Computed values

Within DFT-r2SCAN, Mg on Ga's site next to interstitial F in wurtzite GaN [P63mc] (charge 0, Cs symmetry, local vibrational mode: the 5th highest of 6, in a phonon gap) (remark: its lab check passed, but had no case like this) is found to have a harmonic frequency ω of 386 cm^-1 and a harmonic vibrational wavenumber after ²⁴Mg → ²⁶Mg substitution of the defect Mg atom of 381 cm^-1.
The band of the O-H stretch of weakly hydrogen-bonded OH bonded to Si (one mode per cell) at the reacting site before the step O-MoOCl3* + H2S → O-MoOCl2(SH)* + HCl (earlier: MoOCl4 binds at O-H and loses Cl as HCl) on α-cristobalite SiO2(101) with 4.9 single silanols per nm² (1.6 nm² cell) was studied in DFT-PBEsol (remark: such values missed their lab check in r2SCAN+rVV10), where its harmonic frequency ω equals 3668 cm^-1.